Calculated properties

Formula	Case	Theory	Remark	Result
bare Ru(0001)	surface Ru atom (bonded to H and 9 Ru, and to B of the adsorbate; 0.1 Å above the adsorbate-free surface's top heavy atom; one of 3 alike) beside reacted B2H6 (split into B2H5 (on Ru) and H (on Ru)), coverage 0.99 per nm²	r2SCAN ΔSCF on r2SCAN+rVV10 geometries	its lab check passed, but had no case like this; other products may be lower	E_B(Ru 3d5/2) (E_F = 0, calibrated to one experimental line) 279.81 eV; ruthenium 3d5/2 core-electron binding energy shift (ΔCEBE) from the same level in the substrate -0.18 eV; initial-state contribution to the substrate-referenced ruthenium 3d5/2 binding-energy shift -0.19 eV; relaxation contribution to the Ru 3d5/2 chemical shift with respect to the substrate peak 0.01 eV
bare (110) face of RuAl	surface Ru atom (bonded to 6 Al and 4 Ru, and to 2 O of the adsorbate; 0.1 Å above the adsorbate-free surface's top heavy atom) beside reacted O3 (split into 3 × O (on Al and Ru)), coverage = 1.00/nm2	RPBE ΔSCF on r2SCAN+rVV10 geometries	its lab check passed, but had no case like this; its calibration, in a metal, may not carry over; other products may be lower	E_B(Ru 3d5/2) (E_F = 0, calibrated to one experimental line) 279.47 eV